{"compound": "dimer-reconstructed Si(100)-(2×1) surface with each dimer atom capped by one Cl", "system": "etch step (*O)2(*SiCl)SiCl + Cl(g) → (*O)2SiCl2 + *SiCl• (Cl• breaking the Si-Si dimer bond; O inserted in two of its back bonds), periodic surface cell, 1.18 nm² in area", "method": "transition-state theory on HSE06-D3(BJ)//r2SCAN+rVV10 with a CCSD(T) cluster correction", "remark": "this method missed its lab check on barriers; a lower path may exist; its electronic state is in doubt; semilocal DFT tends to lower or remove radicals' barriers; without the halogen atom's spin-orbit coupling", "common logarithm of the reaction frequency per free site in s⁻¹ at 25 °C, gas supplied at 1 Torr": -6.0, "common logarithm of the reaction frequency per free site in s⁻¹ at 250 °C, gas supplied at 1 Torr": -1.5, "common logarithm of the reaction frequency per free site in s⁻¹ at 600 °C, gas supplied at 1 Torr": 0.9}
{"compound": "pristine (110) surface of rutile TiO2", "system": "ordered monolayer of the phosphonic acid C7H9O3P (R-PO(OH)2 → RPO3H* + H*, R = benzyl, H* on a surface anion), surface density 5.23 molecules per nm², 2 in each cell", "method": "BEEF-vdW on rev-vdW-DF2 geometries", "remark": "this kind of calculation missed its lab check; sensitive to the slab's thickness; such changes were mostly too negative; not every molecule is bonded to the surface; protons moved, so the layer isn't quite the equation's product", "WF shift vs. uncoated substrate (flat-band vacuum-level step) [eV]": -1.46}
{"compound": "ordered Hf0.5Zr0.5O2", "space_group": "Pc", "system": "W-on-Hf substitution, polar orthorhombic phase, Hf and Zr in alternate (001) planes, charge -1, spin 3/2, about C1 symmetry, nucleus: Zr with 7 O at 2.05 to 2.24 Å, 3.41 Å from the atom with the most spin", "method": "r2SCAN on HSE06 geometries", "remark": "hardly checked against measurements for such a metal; the isotropic part is numerically unsure by about 3 MHz; the isotropic part lacks core polarization; in a test radical the isotropic part was over 25% off the all-electron value", "⁹¹Zr isotropic hyperfine coupling constant [MHz]": -4.64}
{"compound": "pristine molybdenum (110) surface", "system": "one impact of a neutral 50 eV Ar atom, target at 0 K, bombarded at 75° to the normal, line of incidence 1.83 and 1.43 Å from two Mo atoms in the top surface plane", "method": "r2SCAN molecular dynamics", "remark": "the error in the total energy is over a tenth of the energy lost; one trajectory, not a mean", "kinetic energy of all atoms neither sputtered nor reflected at the end of the run (217 fs) [eV]": 0.64, "net potential energy gained by the end of the 217 fs simulation [eV]": 0.32, "E_diss (damping into the surrounding solid, end of the 217 fs run) [eV]": 0.38}
{"compound": "gas-phase insertion SiH(N(CH3)2)3 + GeH2 → CH3N(CH3)Si(GeH3)(N(CH3)2)N(CH3)CH3", "method": "transition-state theory with Eckart tunneling on ωB97M-V//ωB97X-D3(BJ)", "remark": "this method missed its lab check on rates; overstated, as the saddle lies below the reactants; may be far slower at low pressure", "log10 of the reaction efficiency k/k_coll at 100 °C in the high-pressure limit": -1.1, "log10 of the reaction efficiency k/k_coll at 200 °C in the high-pressure limit": -2.0, "log10 of the reaction efficiency k/k_coll at 300 °C in the high-pressure limit": -2.6, "log10 of the reaction efficiency k/k_coll at 400 °C in the high-pressure limit": -2.9}
{"compound": "aqueous [Ga(C2H3O2)3(H2O)3]", "system": "octahedral, singlet, ligand bound by 3 carboxyl O; ligand, in any protonation state: acetate", "method": "ωB97M-V/SMD//B3LYP-D4 with 12 explicit outer waters", "net intrinsic atomic orbital charge of the outer-sphere water molecules [e]": 0.07}
{"compound": "aqueous Si-N acid hydrolysis of SiF3-N(SiH3)2 (SiN cluster model) with H3O⁺", "system": "associative pathway, 4 additional explicit waters, etchant concentration 1 mol/L", "method": "PBE0-D3(BJ)/SMD//B3LYP-D4", "remark": "this method missed its lab check; probably too high, as the hydronium must stay beside the bond; ωB97M-V's Si-N barriers are far below those from measured etch rates", "largest free energy barrier at 25 °C measured from the reactants or any preceding minimum [kJ/mol]": 49.3, "lg(k/s⁻¹) per bond from Eyring theory at 25 °C and c(etchant) = 1 mol/L": 4.2}
{"compound": "product complex of the gas-phase abstraction Ru(CH2CHCH2)2(cod) + CH3 → Ru(cyclo[CH2CH2CHCHCH2CHCHCH])(CH2CHCH2)2 + CH4", "system": "doublet; cod: 1,5-cyclooctadiene", "method": "r2SCAN-D4//ωB97X-D3(BJ)", "remark": "not checked against measurements", "ΔH(298 K) relative to separated reactants [kJ/mol]": -64.8}
{"compound": "NbSi2", "space_group": "P6222", "system": "Na on Si's site, rich limits set by the pure elements or spontaneous vacancies, ignoring other compounds", "method": "DFT (r2SCAN)", "remark": "not checked against measurements", "defect formation energy of dissolved Na, Nb-rich chemical potentials, bulk Na reference [eV]": 2.38, "defect formation energy of dissolved Na, Si-rich chemical potentials, bulk Na reference [eV]": 3.19}
{"compound": "gas-phase dissociative ionization e⁻ + WCl5(OSiMe3) → WCl5 + OSiMe3⁺ (rearranged) + 2 e⁻", "method": "ωB97M-V//ωB97X-D3(BJ)", "remark": "not checked against measurements", "thermodynamic threshold energy at 0 K [eV]": 9.31}
{"compound": "low-k organosilicate glass (SiCOH) with a 1:1 CH3:Si ratio (Si22C22O33H66 supercell)", "system": "reaction Si-O + CH3OH → Si-OCH3 + H-O of one molecule with one Si-O bond, attack at the Si of one SiO3C1 unit, 1.64 Å bond picked for low saddle-point energy, leaving O shared by 2 Si with a bridging angle of 127°", "method": "rev-vdW-DF2 on r2SCAN+rVV10 geometries", "remark": "barely checked against measurements; the glass is a bond-switching model; probably about 0.2 eV too low, to judge by coupled cluster on molecules", "barrier height ΔE‡ relative to the infinitely separated molecule and glass [eV]": 0.92, "E_act with respect to the molecule's most favorable state next to the bond [eV]": 1.48}
{"compound": "interstitial H at the (011) twin boundary in monoclinic HfO2", "system": "charge -1, one solute atom per 1.13 nm²", "method": "hybrid DFT (HSE06)", "remark": "not checked against measurements; no finite-size charge correction; the two grains differ in potential", "segregation energy at the most stable site, relative to an interstitial site in bulk HfO2 (negative = favourable) [eV]": -0.80}
{"compound": "the reaction Mo(NH3)Br* → MoBr* + NH3* on Mo/N-terminated β-Mo2N(001)", "method": "harmonic transition-state theory on rev-vdW-DF2", "remark": "this method missed its lab check on barriers; the program warned about an electronic state", "lg(k_rev/s⁻¹) at 300 °C, site-normalised, unit coverages": 7.1}
{"compound": "amorphous Si3N4 slab bearing 4.3 NH2 and 4.3 NH per square nanometer of surface", "system": "etch step (*N)3Si(NH2) + HCl(g) → (*N)3SiCl + NH3(g) (HCl replacing NH2), scission of the 1.72 Å bond at the Si with starting Si-N bonds of 1.72, 1.75, 1.77 and 1.77 Å, in-plane cell area 1.16 nm²", "method": "HSE06-D3(BJ)//r2SCAN+rVV10", "remark": "r2SCAN+rVV10 missed its lab check on barriers; a higher saddle may lie on the way; its edge-sharing tetrahedra may be unusually reactive; one patch of a glass that a learned potential made; one site of one small amorphous model; the saddle covers only a later part of the step; the surface is metastable, as it has a lower form", "E_a (from the adsorbed state) [eV]": 1.87, "E(TS) − E(separated reactants) [eV]": 0.48}
{"compound": "4H-SiC", "system": "Mo-on-Si substitution, 4H polytype, quasi-cubic silicon site, q = +1, 1 unpaired spin, without phonon-carrier scattering, defect density 1e20 cm⁻³, orientation-averaged", "method": "r2SCAN + T-matrix and Boltzmann transport", "remark": "this method missed its lab check on dopants that give free carriers; the defect's scattering is probably a little low; leaves out scattering by the defect's spin or reorientation; rough, as its electronic state depends on the k-points", "relative decrease in lattice thermal conductivity κ_L at room temperature [%]": 63, "thermal resistivity increment ΔW (300 K) [m K/kW]": 3.9}
{"compound": "gaseous SnF(NH2)2", "system": "name: diamidofluorotin", "method": "G0W0@ωB97X-D3(BJ)//ωB97X-D3(BJ)", "remark": "not checked against measurements", "E_B of occupied level 1 (numbered from the HOMO, degenerate levels grouped) [eV]": 8.6, "E_B of occupied level 2 (numbered from the HOMO, degenerate levels grouped) [eV]": 9.9, "E_B of occupied level 3 (numbered from the HOMO, degenerate levels grouped) [eV]": 10.5, "E_B of occupied level 4 (numbered from the HOMO, degenerate levels grouped) [eV]": 10.6, "E_B of occupied level 5 (numbered from the HOMO, degenerate levels grouped) [eV]": 11.4, "E_B of occupied level 6 (numbered from the HOMO, degenerate levels grouped) [eV]": 12.7}
{"compound": "additional Be atom in porous low-k organosilicate (SiCOH) containing two CH3 groups for every three Si", "system": "E_F = E_g/2 above the VBM", "method": "HSE06 on r2SCAN geometries", "remark": "not checked against measurements; the glass is a bond-switching model; no lower charge was tried", "preferred charge state [e]": 0.00}
{"compound": "HfSiO4 in the amorphous state", "system": "reaction Hf-O + H2S → Hf-SH + H-O of one molecule with one Hf-O bond, one typical site: 2.07 Å bond, attacked Hf with 6 O neighbors, leaving O with 1 Si and 2 Hf neighbors, angles to the bond 100° and 141°", "method": "transition-state theory on r2SCAN+rVV10", "remark": "not checked against measurements; a learned potential made the glass; the search is unsure in glasses with a metal; the attacked bond doesn't fully break; no tunnelling or back reaction", "base-10 logarithm of the unimolecular rate constant in s⁻¹ for reaction of the pre-reactive complex at 400 °C": 8.8, "log₁₀ k_eff (effective rate per bond in s⁻¹, equilibrium with 1 bar gas, 400 °C)": -9.4, "base-10 logarithm of the unimolecular rate constant in s⁻¹ for reaction of the pre-reactive complex at 900 °C": 10.6, "log₁₀ k_eff (effective rate per bond in s⁻¹, equilibrium with 1 bar gas, 900 °C)": -3.4}
{"compound": "CdTe:Al (F-43m, N_Al = 9.0×10²⁰ cm⁻³, 6.25% of Cd sites)", "system": "neutral dopants in a periodic supercell, lattice constants fixed at the undoped r2SCAN+rVV10 values, without SOC", "method": "HSE06 on r2SCAN geometries", "remark": "not checked against measurements; the sampled k-points may miss some valleys", "E_F − E_CBM of the pure host at equal electron concentration with a homogeneous compensating background charge [eV]": 1.227}
{"compound": "a-In-Ga-O (cation ratio In:Ga = 1:2)", "system": "O atom (bonded to 1 In and 2 Ga; 2.79 Å from the defect) at an O vacancy (charge +2; the missing O was bonded to 3 Ga; nearest metals Ga at 2.0 Å, Ga at 2.1 Å, Ga at 2.2 Å, In at 3.2 Å and Ga at 3.7 Å)", "method": "HSE06 on r2SCAN geometries", "remark": "such values missed their lab check; a learned potential made the glass; includes a lasting rearrangement of the glass", "oxygen-17 quadrupolar coupling C_Q [MHz]": 4.62}
{"compound": "hydroxylated monoclinic ZrO2(001), with 7.5 bridging OH per nm²", "system": "C atom (in C7H12HfNO; bonded to H, 2 C and Hf; one of 5 alike) of the adsorbed product of the step O-Hf(C5H5)(NMe2)2* + H2O → O-Hf(C5H5)(NMe2)(OH)* + HNMe2 (earlier: HfCp(NMe2)3 binds at O-H and loses NMe2 as HNMe2), coverage 0.93 per nm²", "method": "r2SCAN ΔSCF on r2SCAN+rVV10 geometries", "remark": "not checked against measurements; the product may have lower forms", "C 1s core-level shift with respect to C bound to H, 2 C and Hf in gas-phase CpHf(NMe2)3 [eV]": -0.28, "initial-state part of the C 1s shift (relative to C bonded to H, 2 C and Hf in gaseous HfCp(NMe2)3) [eV]": 0.60, "ΔBE_fs(C 1s) relative to C bonded to H, 2 C and Hf in gas-phase HfCp(NMe2)3 [eV]": -0.88}
{"compound": "reactant complex of the gas-phase reaction Ru(C2H5)Cp(CO)2 + Si(CH3)(OSiH3)3 → Ru(CH3)Cp(CO)2 + Si(OSiH3)3(CH2CH3)", "system": "singlet; second reactant: a molecular model of a methyl; surface modeled: a low-k organosilicate", "method": "ωB97X-D3(BJ)", "distance between the Ru and C atoms whose bond is broken in the reaction [angstrom]": 2.13, "Mayer bond order for the ruthenium–carbon bond that undergoes cleavage in the reaction": 0.89, "distance between the Si and C atoms whose bond is broken in the reaction [angstrom]": 1.84, "Mayer bond order for the silicon–carbon bond that undergoes cleavage in the reaction": 1.23, "Ru-C internuclear distance for the bond formed in going from reactants to products [angstrom]": 4.83, "Mayer bond order of the new Ru–C bond made by the reaction": 0.00}
{"compound": "Cl on O's site in amorphous In-Ga oxide (In:Ga = 2:1)", "system": "at an O site originally bonded to Ga at 1.85 Å, In at 2.17 Å, In at 2.18 Å, Ga at 2.23 Å", "method": "HISS", "remark": "a learned potential made the glass; not checked against measurements; one site in one model", "Fermi level, counted upwards from the conduction band minimum, at which the ion takes two electrons and parts into a neutral O vacancy and a distant ion (charge +1) [eV]": 0.07}
{"compound": "a-In-Zn-O (cation ratio In:Zn = 2:1)", "system": "In atom (bonded to 5 O; 3.96 Å from the defect) at an O vacancy holding one H (charge +1; as H on metal; the missing O was bonded to 4 In; nearest metals In at 1.9 Å, In at 2.4 Å, In at 2.4 Å, In at 2.8 Å and Zn at 3.5 Å)", "method": "DFT (r2SCAN)", "remark": "not checked against measurements; a learned potential made the glass; without the cell's charged background, about 0.2 eV higher per unit of positive charge; with the core hole its sign may differ", "In 1s BE shift (initial state only) vs. mean In BE of the defect-free film [eV]": -0.03, "defect-induced initial-state shift in the In 1s binding energy of the same atom [eV]": 0.01}
{"compound": "TaN", "space_group": "P-62m", "system": "Sc on Ta's site, the lowest of the inequivalent sites, rich limits set by the pure elements or spontaneous vacancies, ignoring other compounds", "method": "optB86b-vdW on r2SCAN geometries", "remark": "not checked against measurements; may not be converged with the cell's size", "defect formation energy of dissolved Sc, Ta-rich chemical potentials, bulk Sc reference [eV]": -1.96, "defect formation energy of dissolved Sc, N-rich chemical potentials, bulk Sc reference [eV]": -4.64}
{"compound": "atomic boron adsorbed on rhodium (211) with boron preadsorbed at 11.2 atoms/nm²", "system": "slab area 1.78 × 10⁻¹⁴ cm² per cell", "method": "r2SCAN+rVV10//rev-vdW-DF2", "remark": "the same calculation in rev-vdW-DF2 missed its lab check on clean surfaces; the slab's lower magnetic state isn't used", "formation energy with BH3(g) and H2(g) as reference states [eV]": -1.36}
{"compound": "H_i close to the Si(111)–Si3N4 boundary", "system": "d = 2.4 Å into Si, interface 2, q = +1: bonded to 1 Si, q = -1: bonded to 1 Si, E_F at VBM of Si, referenced to H2 molecules", "method": "DFT (r2SCAN)", "remark": "one site in one model; not checked against measurements", "formation energy of the defect with charge q = +1 [eV]": -0.19, "formation energy of the defect with charge q = 0 [eV]": 1.15, "formation energy of the defect with charge q = -1 [eV]": 2.00}
{"compound": "single C atom bound to the Al/Co-terminated CoAl(110) slab already bearing 6.6 O adatoms per nm²", "system": "slab area 0.91 × 10⁻¹⁴ cm² per cell", "method": "rev-vdW-DF2", "total net Bader charge summed over the adsorbate atoms [e]": -1.31, "change in work function due to adsorption [eV]": 0.04, "harmonic ν_max of the adsorbate [cm⁻¹]": 671}
{"compound": "Al1 N1", "system": "defect pair of a S-on-N substitution and an Al vacancy defect, M_tot = 3 μ_B at q = +1, M_tot = 2 μ_B at q = 0", "method": "DFT (r2SCAN)", "remark": "the spin is unsure; such values missed their lab check", "emission FWHM at 0 K for electron capture in charge state +1 [eV]": 0.40}
{"compound": "[Hf(H3SiO4)(OH)5]²⁻ + H4SiO4 ⇌ [Hf(H3SiO4)2(OH)4]²⁻ + H2O in water", "system": "ligand, in any protonation state: silicate", "method": "LC-ωPBE-D3(BJ)/SMD//B3LYP-D4 with no outer waters", "remark": "not checked against measurements, and ωB97M-V/SMD's mean absolute error on binding constants is 9.3 log units", "logarithmic equilibrium constant log K at 25 °C": 7.5}
{"compound": "polar orthorhombic (Pca21) Hf0.5Zr0.5O2 with Se on 1.56% of the anion sites", "system": "stress-free, one quasi-random Hf16Zr16O63Se cell, single domain, axis 1 the long one and 3 along the polarization as counted from fluorite", "method": "hybrid DFT (HSE06)", "remark": "not checked against measurements", "second-order elastic constant C11 [GPa]": 359, "second-order elastic constant C22 [GPa]": 397, "second-order elastic constant C33 [GPa]": 387, "second-order elastic constant C23 [GPa]": 128, "second-order elastic constant C13 [GPa]": 102, "second-order elastic constant C12 [GPa]": 137}
{"compound": "TiSi", "space_group": "Pnma", "system": "dissolved Ag, rich limits set by the pure elements or spontaneous vacancies, ignoring other compounds", "method": "DFT (r2SCAN)", "remark": "this method missed its lab check; this route is in doubt", "activation energy for Si-vacancy-mediated diffusion at equilibrium under Ti-rich conditions, referenced to the most stable site [eV]": 4.22, "activation energy for Si-vacancy-mediated diffusion at equilibrium under Si-rich conditions, referenced to the most stable site [eV]": 6.42}